Sc2ZrNiCu2AlGa2 (space group Amm2, orthorhombic)
functional: LDA
remark: doubtful: it includes the strain energy of another functional's geometry
formation energy per atom: -0.56 eV/atom

Ca3Pt4Ga4 (space group I-42m, tetragonal), neutral calcium vacancy (site 2 of 2), supercell of 33 atoms
functional: vdW-DF
average DOS within approximately ±0.4 eV of the Fermi level: 0.397 states/eV per atom

LiO (space group Pnma), (001) surface, 15.4 Å film
functional: r²SCAN
ionisation energy: 4.17 eV

Ca2Ir4Ga3Sn (space group P-4m2, tetragonal), neutral tin-on-iridium antisite defect (site 2 of 3), 30-atom supercell, elemental reference states
functional: TPSS
remark: doubtful: it includes the strain energy of another functional's geometry
E_f: 1.01 eV

CsYbCoS3 (space group Cmcm, orthorhombic)
functional: GGA-PBEsol
remark: 4f moments left out
largest local magnetic moment (spin contribution): 0.700 Bohr magnetons

Ni3Sn (space group P63/mmc, hexagonal), lutetium incorporated on the tin sublattice, 1 of 6 replaced
functional: GGA-PBEsol
energy of substitution: -0.28 eV

Hf2ZrCN2 (space group C2/m, monoclinic), oxygen incorporated on the nitrogen sublattice, 1 of 10 replaced
functional: SevenNet-l3i5 (machine-learned potential)
energy of substitution: -1.31 eV

La6As2SeS3 (space group C2/m, monoclinic), neutral lanthanum vacancy (next to 2 As, 3 S and 1 Se), supercell of 36 atoms
functional: r²SCAN
avg. 1NN radial relaxation around the defect (+ outward, − inward): 0.066 Å
largest atomic shift in the host crystal: 0.125 Å

Sr3Ca5 (space group R-3m)
functional: MACE-MPA-0 (machine-learned potential)
formation energy per atom: 0.02 eV/atom

O3-LiMoO2, neutral lithium vacancy, 28-atom supercell, elemental reference states
functional: PET-MAD-S 1.6 (machine-learned potential)
remark: doubtful: the cells may differ in a second way, such as a distortion that only some of them made, so their differences needn't come from the stated change
E_f: 1.01 eV

MgTi3Co4 (space group R-3m, rhombohedral), neutral titanium vacancy (8-fold site), 32-atom supercell, elemental reference states
functional: PET-OMat-S (machine-learned potential)
E_f: 2.78 eV

Ag4CuAuV2Te8 (space group I-4m2, tetragonal)
functional: BEEF-vdW
strong-absorption onset (α = 10 μm⁻¹): 1.153 eV
reflectivity at 589 nm: 31.05 %
refractive index at 589 nm: 2.688
extinction coefficient k at 589 nm: 1.411
refractive index at 193 nm: 1.886
extinction coefficient k at 193 nm: 1.867